Calculated properties

Crystal & Space group & System & Theory & Remark & Result & measured \\
\hline
trigonal B1 Ga1 P1 Sb1 & P3m1 & -4.5% axial strain along [0001] at fixed cross-section & r2SCAN+D3(BJ) & - & computed smallest direct gap 0.872 eV & - \\
cubic Cu1 Pd1 & Pm3̄m & at the lattice parameters of BePd & PBEsol & doubtful & density of states within about 0.2 eV of the Fermi level 0.645 states/eV per atom & - \\
Ti₂CAl MAX phase & P6₃/mmc & - & PBE & - & computed band gap 0.00 eV & band gap 0 eV (MAX phase, a metal, no gap) \\
ScInN2 & R-3m & - & SCAN & - & mean electron effective mass 0.72 electron masses & - \\